Computed values

Q: What does r2SCAN give for MgRh2PdBi2 (001) (Cmmm, orthorhombic)?
A: The vacuum work function is 4.2 eV.